Calculated properties

Formula & Symmetry & System & Theory & Remark & Net spin on the atom (in its Voronoi cell) [electrons] \\
\hline
low quartz (SiO$_2$) & - & $\mathrm{H_{i}}$–$\mathrm{Zr_{Si}}$, charge 0, spin 1/2, about C1 symmetry, nucleus: Zr with 4 O at 1.93 to 2.19 Å, part of the defect and with the most spin & r2SCAN on HSE06 geometries & this charge is never the stable one & 0.567 \\
diamond cubic Si & Fd-3m & interstitial Re, charge 0, spin 1/2, about D2 symmetry, nucleus: Si with 4 Si at 2.35 to 2.36 Å, 4.5 Å from the atom with the most spin, mean of 4 alike, the higher in isotropic coupling's size of 2 such & r2SCAN on HSE06 geometries & sensitive to the k-mesh & 0.008 \\
monoclinic HfO$_2$ & - & $\mathrm{H_{i}}$–$\mathrm{F_{i}}$, charge -1, spin 1/2, about C1 symmetry, nucleus: Hf with 7 O at 2.04 to 2.25 Å, 5.67 Å from the atom with the most spin & PBEsol on HSE06 geometries & this charge is never the stable one & 0.010 \\
4H-SiC & P63mc & interstitial N, 4H polytype, charge +2, spin 1/2, about Cs symmetry, nucleus: Si with 4 C at 1.84 to 1.90 Å, 2.67 Å from the atom with the most spin & DD-PBE0 on HSE06 geometries & - & 0.055 \\
monoclinic ZrO2 & P21/c & vacancy of O, charge -1, spin 1/2, on the O site with 4 Zr at a mean 2.21 Å, about C1 symmetry, nucleus: Zr with 6 O at 2.11 to 2.22 Å, 3.31 Å from the atom with the most spin & r2SCAN on HSE06 geometries & - & 0.184 \\
GaN & - & $\mathrm{N_{i}}$, charge +1, spin 1, about Cs symmetry, nucleus: N with 4 Ga at 1.90 to 1.96 Å, 2.85 Å from the atom with the most spin, mean of 2 alike & r2SCAN on HSE06 geometries & - & 0.032 \\
GaAs & - & $\mathrm{V_{Ga}}$–$\mathrm{V_{As}}$, charge +1, spin 1/2, about Cs symmetry, nucleus: As with 4 Ga at 2.45 to 2.47 Å, 4.06 Å from the atom with the most spin & r2SCAN on HSE06 geometries & sensitive to the k-mesh & 0.042 \\
GaP & - & $\mathrm{V_{P}}$–$\mathrm{V_{Ga}}$, charge +2, spin 1, about Cs symmetry, nucleus: P with 4 Ga at 2.36 to 2.37 Å, 3.87 Å from the atom with the most spin & PBEsol on HSE06 geometries & - & 0.041 \\